At the DFT-r2SCAN level, SrAg2SiSeS3 [P1] shows an electron effective mass mn* (density of states) of 0.29 m_e, an effective density of states at the conduction band edge at 300 K of 3.9e+18 cm⁻³, an energy offset of the second conduction band from the first of 1.40 eV, an effective mass (holes) of 0.43 m_e, a valence-band density-of-states effective mass of 0.44 m_e and a VB effective density of states at 300 K of 7.4e+18 cm⁻³.

According to DFT-r2SCAN, Nb₁₂Li₁₁O₃₆ [#1] has a bulk modulus of 111 GPa.

According to r²SCAN+rVV10, SrBaGeSe₄ [#11] has a bulk modulus of 34 GPa.

At the r²SCAN+U+rVV10 level, CsFeH₃CP₂O₁₀ [#14] shows an EFG Vzz (Cs) of -10.2 ×10²¹ V/m², an EFG asymmetry parameter η at the Cs site of 0.46, a magnitude of CQ(Cs) of 0.844 MHz, a max. NQR freq. (Cs) of 0.177 MHz, an EFG Vzz (Fe) of -1.94 ×10²¹ V/m² and an EFG asymmetry parameter η at the Fe site of 0.66.

According to DFT-r2SCAN, RhZrHf [#107] has an ε″ (interband, 3 eV) of 16 and an ε″ (interband, 5 eV) of 9.3.

At the r²SCAN+rVV10 level, La₈Sb₃Te₄Se [#166] shows an average atomic basin volume of lanthanum from Bader analysis of 24.6 Å^3, an average atomic basin volume of antimony from Bader analysis of 43.4 Å^3, an average atomic basin volume of tellurium from Bader analysis of 43.3 Å^3 and an average atomic basin volume of selenium from Bader analysis of 35.6 Å^3.

According to DFT-r2SCAN, zinc fluoroberyllate (ZnBeF₄) [#82] has a Zn 3d electron count per atom (filled states) of 10, a barycentre of the filled part of the Zn 3d band referenced to the valence band edge Ev of -2.21 eV, a F 2p electron count per atom (filled states) of 5.7 and a barycentre of the filled part of the F 2p band referenced to the valence band edge Ev of -1.93 eV.

At the DFT-HSE06 level, Na3TlIn2Br6 [C2/m] shows a computed bandgap of 2.98 eV.

According to DFT-r2SCAN, Ni₃ScC [#221] has a reflectance at 450 nm of 40 %, a reflectance at 550 nm of 41 %, a reflectance at 633 nm of 42 % and a reflectance at 650 nm of 42 %.

According to DFT-r2SCAN, Ba3MgGa3 [P63/mmc] has a NN Ga–Ga separation of 2.42 angstrom, a Ba–Ga nearest-neighbor distance of 3.32 angstrom and a Mg–Ga nearest-neighbor distance of 3.73 angstrom.

According to DFT-r2SCAN, InNd₂Ge₂ [#127] has an EFG Vzz (In) of -8.87 ×10²¹ V/m², an EFG asymmetry parameter η at the In site of 0.00, a magnitude of CQ(In) of 165 MHz, a max. NQR freq. (In) of 27.6 MHz, an EFG Vzz (Ge) of -11.0 ×10²¹ V/m² and an EFG asymmetry parameter η at the Ge site of 0.09.

According to DFT-r2SCAN, Ga₃NiSc [#62] has an ε″ (interband, 3 eV) of 17 and an ε″ (interband, 5 eV) of 11.